Calculated properties

At the transition-state theory on optB88-vdW//r2SCAN+rVV10 (no better than guessing on published processes) level, the initial uptake of tricarbonyl(trimethylenemethane)ruthenium with no inhibitor on Cu(100), with half a layer of Cl in fourfold hollows (c(2×2)) versus amorphous SiO2 with 4.1 OH per nm² (precursor partial pressure 10 Pa) (remark: r2SCAN+rVV10 missed its lab check on sticking probabilities; first steps on ideal surfaces, not a film's selectivity; one patch of a glass that a learned potential made; the reference surface relaxed to a lower form; the slab has a lower form; this approach missed its lab check on selectivity; uptake on Cl-covered Cu may be too high) shows a log10 rate ratio of uptake, Cl-covered Cu versus SiO2, at 150 °C of -14.9.